Calculated properties

HISS gives N substituting for O, with H added, near the a-Al<sub>2</sub>O<sub>3</sub>/a-In<sub>3</sub>GaZn<sub>2</sub>O<sub>8</sub> interface (0.1 Å into the amorphous In3GaZn2O8 from interface 1) (remark: one site in one model; shallow levels aren't counted; the passivant doesn't stay bonded at the defect; includes a wider rearrangement of the stack; a more oxidized form may be more stable; its depth differs with its charge) a q(E<sub>F</sub> = E<sub>VBM</sub>), a-In<sub>3</sub>GaZn<sub>2</sub>O<sub>8</sub> of 6 e and an equilibrium charge state at E<sub>F</sub> = E<sub>C</sub> in a-In<sub>3</sub>GaZn<sub>2</sub>O<sub>8</sub> of 0.00 e.

r²SCAN gives Ru (Fm-3m, cubic) (in shear on (110) along [1-10], other stresses relaxed) (remark: past the first instability in r2SCAN) a stiffness of the softest long-wavelength acoustic mode at a shear strain of 14% of 126.6 GPa and a stiffness of the softest long-wavelength acoustic mode at a shear strain of 24.5% of 42.4 GPa.